r2SCAN on r2SCAN+rVV10 geometries run on ZrO2(001) (monoclinic, hydroxylated, bridging OH at 7.5 nm⁻²), surface O atom (bonded to H and 2 Zr, and to Hf of the adsorbate; 0.2 Å above the adsorbate-free surface's top heavy atom) beside the adsorbed product of the step O-Hf(NMe2)3* + H2O → O-Hf(NMe2)2(OH)* + HNMe2 (earlier: Hf(NMe2)4 binds at O-H and loses NMe2 as HNMe2), adsorbate coverage of 0.93 per nm² (remark: the product may have lower forms) finished: Bader charge of O (ground state) = -1.35 e, Bader charge of O (with the core hole, counting its charge) = -0.87 e
harmonic transition-state theory on r2SCAN+rVV10//rev-vdW-DF2 run on CoCl2* → CoCl* + Cl* on CoSi2(111), Si-terminated, 3.6 N(CH3)2 nm⁻² precoverage, in-plane cell area 1.12 nm² (remark: the same calculation in rev-vdW-DF2 missed its lab check on clean surfaces' barriers; the layer rearranges into a higher form than its reference, and a lower one may exist) finished: log10 of the forward rate constant in s⁻¹ (200 °C) = 7.1, log10 of the forward rate constant in s⁻¹ (300 °C) = 8.1, log10 of the forward rate constant in s⁻¹ (400 °C) = 8.8, log10 of the backward rate constant in s⁻¹ (300 °C, per site at unit coverages) = 1.9, log10 of the reaction probability per collision from the gas (300 °C, if the layer doesn't block it) = 0.0